## 4H-SiC, doped with 10^17.5 cm⁻³ Al, grown at 2200 °C with anion share 1 and 10^−1 bar of hydrogen, annealed at 1200 °C
VASP (PBEsol) results
remark: hydrogen from H2 or its compound with the anion, whichever gives it the lower chemical potential
log10 of the hole concentration in cm⁻³: 17.09
compensating charge density (log10 of the value in cm⁻³): 14.93
supersaturation in energy terms: -2.08 eV

## 35% AlSb-alloyed GaSb:Ge (N_Ge = 10^19.38 cm⁻³, T_growth = 700 °C, anion share = 0)
VASP (PBEsol with hybrid band edges) results
log10 of the hole concentration in cm⁻³: 19.37
log10 dopant solubility [cm^-3]: 20.29
supersaturation in energy terms: -0.314 eV

## solid solution of 40 mol% GaAs in AlAs, Be-doped at a level of 10^15.4 cm⁻³, grown under hydrogen (10^−1 bar, 600 °C, anion share 0.5) and thermally annealed at 450 °C
Our DFT code (r2SCAN) results
log10 of the hole concentration in cm⁻³: 15.40
supersaturation in energy terms: -1.15 eV

## SnSe containing 10^19.55 Na atoms/cm³, grown at 575 °C and anion richness 1 (0 = anion-poor, 1 = anion-rich)
Our DFT code (r2SCAN) results
log10 of the hole concentration in cm⁻³: 20.20
compensating charge density (log10 of the value in cm⁻³): 14.81
log10 dopant solubility [cm^-3]: 20.50
supersaturation in energy terms: -0.257 eV

## GaAs, doped with 10^19.3 cm⁻³ Zn, grown at 550 °C with anion share 0.3
VASP (PBEsol with hybrid band edges) results
log10 of the hole concentration in cm⁻³: 19.28
acceptor energy level: 0.0223 eV
compensating charge density (log10 of the value in cm⁻³): 17.54
supersaturation in energy terms: 0.122 eV

## ZnTe doped with sodium (10^20.7 cm⁻³) and sulfur (10^19.5 cm⁻³) at a growth temperature of 1000 °C and an anion share of 1
VASP (PBEsol) results
log10 of the hole concentration in cm⁻³: 19.98
acceptor energy level: 0.0447 eV
compensating charge density (log10 of the value in cm⁻³): 19.15
supersaturation in energy terms: 0.249 eV

## magnesium-doped GaP with a dopant concentration of 10^15.4 cm⁻³, annealed at 500 °C after growth at 1000 °C, an anion share of 0.2 and a hydrogen partial pressure of 10^−2 bar
VASP (PBEsol) results
log10 of the hole concentration in cm⁻³: 15.41
log10 dopant solubility [cm^-3]: 19.09
supersaturation in energy terms: -1.08 eV

## solid solution of 40 mol% GaAs in GaP, Be-doped at a level of 10^19.24 cm⁻³, grown under hydrogen (10^−2 bar, 1000 °C, anion share 0.65) and thermally annealed at 500 °C
HSE (33% exact exchange) defect energies in mass action results
log10 of the hole concentration in cm⁻³: 19.24
supersaturation in energy terms: -0.143 eV